First-principles data

crystal; symmetry; case; theory; remark; result; experimental value
VCrN₂; P4/mmm, tetragonal; -; SevenNet-l3i5 (machine-learned potential); -; "elastic tensor component C44 28.10 GPa; ν_VRH 0.414"; -
Hf5C2N3; R-3m; +1.2% biaxial strain in the (0001) plane; MACE-MPA-0 (machine-learned potential); -; "strain energy 5.861 meV atom⁻¹; half-trace of the in-plane stress tensor (compression negative) 6.447 GPa"; -
W₂CoPtP₂; Pmn2₁, orthorhombic; biaxially strained by -1% in the (001) plane; PBE; -; "maximum first-shell Co–neighbour separation r_max 2.183 Å; lattice strain perpendicular to the (001) planes 0.935 %"; -
NaCl-type BaO; -; -; revPBE+D3(BJ); -; CBM effective mass 0.51 m_e; BaO (phase not stated): electron mass 0.86 m_e (500 to 700 K, polaron, Hall mobility)
InGa₃AlP₅; R3m, rhombohedral; -; PBEsol; -; "speed of sound (shear waves, polycrystal) 3.395 km/s; ΘD (elastic) 406.1 K"; -
CsCrP₂Se₇; C2, monoclinic; uniaxial [100] strain of +1%; PBE0; -; maximum site-projected spin moment 3.157 μ_B; -
La₂O₂Se; P3̄m1, trigonal; biaxially strained by -3% in the (0001) plane; HSE06@PBE; -; calculated electronic band gap 3.5 eV; -
KLiSnN₂; P4̄m2, tetragonal; biaxially strained by +1% in the (100) plane; PBEsol; without LO-TO splitting; highest-frequency Γ mode without LO–TO splitting 553 cm⁻¹; -